Computed values

| Crystal | Space group | Method | Remark | Result |
|---|---|---|---|---|
| HgAs2 | C2/m | r2SCAN+rVV10 | elastically unstable | C46 -2.7 GPa |
| La3Ga4Al7 | C2/m | DFT-r2SCAN | - | C44 66.1 GPa; C55 41.5 GPa; C66 62.0 GPa; C15 -7.6 GPa; C25 -0.3 GPa; C35 8.5 GPa |
| C8H14ClNO | P21 | r2SCAN+rVV10 | - | C46 0.3 GPa |
| inverse spinel NFO | Imma | r2SCAN+U | - | C11 319 GPa; C12 128 GPa; C13 151 GPa; C22 303 GPa; C23 164 GPa; C33 273 GPa |
| YFeAl | Imma | DFT-r2SCAN | - | C44 64.7 GPa; C55 45.6 GPa; C66 52.4 GPa |
| SrYCuTe2Se | Cmcm | r2SCAN+rVV10 | - | C44 24.0 GPa; C55 26.9 GPa; C66 40.5 GPa |
| NiPdPt2O6 | Cmmm | r2SCAN+U | - | C44 24.9 GPa; C55 66.3 GPa; C66 78.0 GPa |
| Sc6C2O | C2/m | DFT-r2SCAN | - | C44 49.0 GPa; C55 84.0 GPa; C66 69.3 GPa; C15 -3.5 GPa; C25 16.0 GPa; C35 23.3 GPa |